Formula & Space group & Case & Functional & Result & expt. \\
\hline
Ag2Cu2Al & I4mm & (110) surface, 6.3 Å film & r2SCAN & electronic density of states near the Fermi level (within about 0.2 eV) 0.352 states/eV per atom & - \\
Pb$_{4}$SnTe$_{5}$ & No. 166 & - & HSE06 & calculated band-gap energy 0.98 eV & Pb0.8Sn0.2Te (alloy, Fm-3m): band gap 0.21 eV (300 K, p-type, electrolyte contact, near-surface region, capacitance-voltage extrapolation) \\
β-MoSi2 & P6222 & (0001) surface, 11.0 Å film & revPBE & E$_{vac}$ − E$_{F}$ 4.05 eV & MoSi2 (I4/mmm): work function 4.73 eV \\
B20 NiSi & P213 & (001) surface, 4.5 Å film & PW91 & surface energy σ 1.08 J/m^2 & - \\